Computed values

(2×1)-reconstructed silicon (100) surface with one hydrogen atom bonded to each dimer atom, one impact of a neutral 25 eV H atom, 0° incidence, line of flight 1.92 Å from Si located 1.2 Å under the top and 0.14 Å from Si located 2.5 Å under the top, surface temperature 0 K by r2SCAN molecular dynamics (remark: not checked against measurements; the pseudopotentials make the closest collision's repulsion too low; one trajectory, not a mean) -> kinetic energy of the reflected H 20.14 eV, share of its energy that the reflected H keeps 80.6 %, exit angle of the reflected H (from the normal) 16 degrees, scattering angle of the reflected H (from its incident direction) 164 degrees